When a thin (10-10)-oriented layer of Zr6Ga2Al (thickness t ≈ 13 Å (ordered-cell indices), In substitution at the outermost Ga sites) is calculated with N12, the work function is 3.7 eV. We ran mBJ on a carbon-for-nitrogen substitution (CN) (site 2 of 3) in GaAl5N5P in R3 (site fraction 1/10) and found that its net spin moment of the cell is 1 μB and its largest spin moment on one atom is 0.266 μB. We ran r2SCAN on an indium-for-tin substitution (InSn) (site 3 of 3) in BaSn3S4 in Pm (site fraction 1/12) and found that its substitution energy is 0.3 eV. When the (110) surface plane of CrIrGa2 in Fm-3m (6.4 Å thin film) is calculated with PBEsol, the surface energy is 1.4 J/m2. When ordered In0.8Al0.2As in Cm is calculated with r2SCAN, the lattice constant a is 7.367 Å, the lattice constant b is 21.28 Å, the lattice constant c is 4.255 Å, the density is 5.251 g/cm³, the mean distance to the nearest neighbour is 2.567 Å and the mean distance from Al to its 4 nearest neighbours is 2.484 Å. We ran r2SCAN on a neutral titanium vacancy defect (VTi) in TiW3 in Fm-3m (32 atoms/cell) and found that its mean outward shift of the defect site's first shell of neighbours is -0.074 Å and its largest shift of a host atom is 0.074 Å. We ran PET-OMat-S (machine-learned potential) on the (010) surface of Ag2CrGaF8 in Cmmm (7.6 Å film) and found that its surface energy is 0.1 J/m2. When the (11-20) surface plane of Ti4SiC2S in P-6m2 (4.6 Å thin film) is calculated with HSEsol (remark: doubtful: it includes the strain energy of another functional's geometry), the surface energy is 2.6 J/m2. We ran r2SCAN+SOC on Ba9LaAu4Bi2 in P1 (two dopants in close proximity) (remark: doubtful: it includes the strain energy of another functional's geometry) and found that its interaction energy of the pair (negative for attraction) is -0.309 eV. When the (001) surface plane of PtSbAs in P21/c (9.4 Å thin film) is calculated with HISS, the work function is 5.1 eV. When NiAgCu2In2 in P3m1 is calculated with PET-OMat-S (machine-learned potential) (remark: without LO-TO splitting), the top optical phonon is 182 cm-1. When the (11-20) surface of SrIn2SnO6 in R-3 (5.5 Å film) is calculated with r2SCAN+rVV10, the electron affinity is 4.1 eV. When the (010) surface plane of YHf5N6 in C2/m (9.6 Å thin film) is calculated with r2SCAN, the mean distance to the nearest neighbour is 2.203 Å, the distance between the film's outermost nuclei is 7.995 Å and the shortest distance between two atoms is 2.097 Å. When a thin (001)-oriented layer of NiCu3 (approximately 13 Å in thickness, {10-10}-oriented with respect to the parent hexagonal axes) is calculated with PBEsol, the calculated band gap is 0.0 eV. When a neutral tellurium vacancy defect (VTe) in Y8CTe3S3 in R-3m (30 atoms/cell) is calculated with r2SCAN, the mean outward shift of the defect site's first shell of neighbours is -0.103 Å and the largest shift of a host atom is 0.120 Å. We ran GAM on the (11-20) surface of TaRuGe in P-6m2 (8.5 Å film) and found that its work function is 4.3 eV. When the (11-20) surface plane of BaLaZn2Si2 in P-3m1 (6.4 Å thin film) is calculated with r2SCAN (remark: doubtful), the density of states within about 0.2 eV of the Fermi level is 0.517 states/eV per atom. When Ga substituting for Ge in CaTiGeO5 in C2/c (1 in 4) is calculated with r2SCAN+rVV10, the net spin moment of the cell is 1 μB and the largest spin moment on one atom is 0.281 μB. When the (010) surface plane of YScTe3 in P21/m (8.4 Å thin film) is calculated with HSE06, the ionization energy is 6.1 eV. We ran SOGGA on a neutral iridium vacancy defect (VIr) (site 1 of 2) in Ir3CuAl4 in P4/mmm (vs. pure elements, 32 atoms/cell) (remark: doubtful: it includes the strain energy of another functional's geometry) and found that its defect formation energy is 2.0 eV. We ran PET-OMat-S (machine-learned potential) on SrRhGe3 in I4mm (remark: without LO-TO splitting) and found that its top optical phonon is 229 cm-1. We ran PBEsol on a (110) film of MgYPdAu (about 12 Å thick, with Ag for the outermost Au) and found that its density of states within about 0.2 eV of the Fermi level is 0.614 states/eV per atom. We ran r2SCAN on a neutral Pd interstitial in Sr2Ca6IrPd in Fm-3m (30-atom cell, from the pure elements) and found that its defect formation energy is -0.9 eV. When Fe5PtPdNi3 in P4mm is calculated with PBEsol, the density of states within about 0.2 eV of the Fermi level is 0.694 states/eV per atom, the spin polarisation near the Fermi level is -49.31 %, the shear modulus (Hill average) is 103.1 GPa, the Young's modulus (Hill average) is 266.6 GPa, the elastic constant C11 is 406.4 GPa and the elastic constant C12 is 73.19 GPa. We ran r2SCAN on the (110) surface plane of ZrRuFeSn in F-43m (6.7 Å thin film) and found that its density of states within about 0.2 eV of the Fermi level is 0.697 states/eV per atom, its spin polarisation near the Fermi level is -33.81 % and its largest spin moment on one atom is 2.662 μB. We ran TM on an iron-for-cobalt substitution (FeCo) in ScCoAl5 in P4/mmm (site fraction 1/4) and found that its density of states within about 0.4 eV of the Fermi level is 0.359 states/eV per atom. We ran PBEsol on a cesium-for-barium substitution (CsBa) (6-fold site) in β-Ba2TiO4 (site fraction 1/8) and found that its substitution energy is 4.5 eV. We ran PBEsol on ordered In0.8Al0.2P0.8Sb0.2 in I-4m2 (remark: without LO-TO splitting) and found that its top optical phonon is 387 cm-1. We ran rev-vdW-DF2 on In substituting for Ge in LiNbO3-type ZnGeO3 in R3c (1 in 8) and found that its calculated widest gap near the Fermi level is 1.709 eV and its calculated gap between filled and empty levels is 0.000 eV. When a freestanding sheet of Mg2Al2S2Se3 in P-3m1 (1L) is calculated with LDA, the energy of formation is -1.1 eV/atom. When a neutral gold-on-platinum antisite defect (AuPt) in Mg4Pt2PdAu in R-3m (32 atoms/cell) is calculated with TM, the density of states within about 0.4 eV of the Fermi level is 0.331 states/eV per atom. We ran HSE03+SOC on a freestanding sheet of Nb2AgF12 and found that its calculated widest gap near the Fermi level is 4.520 eV and its calculated gap between filled and empty levels is 0.000 eV.